DFT results

When the neutral V_P defect (next to 1 Al, 1 Ga and 2 In) in InGa2Al2P5 (Cm, no. 8) (30-atom supercell) is calculated with GGA-PBEsol (remark: doubtful: the moment doesn't fit the electron count, so bands are partly filled on this k-mesh), the calculated largest energy gap near the Fermi level is 0.844 eV and the calculated energy gap between occupied and unoccupied states is 0.000 eV.

We ran GGA-PBEsol on a BaCdO2(001) slab (Pnma, no. 62) (6.0 Å thick film) and found that its surface energy γ is 0.84 J/m².

We ran GGA-PBEsol on a KF(110) slab (Pm-3m, no. 221) (6.7 Å thick film) and found that its EA is 0.74 eV.

We ran DSH on In substituting for Si (site 1 of 2) in δ′-SrSiO3 (P21/c) (1 in 8) and found that its calculated energy gap between occupied and unoccupied states is 5.266 eV, its cell spin magnetic moment is 1 μ_B and its maximum spin magnetic moment on a single atom is 0.900 μ_B.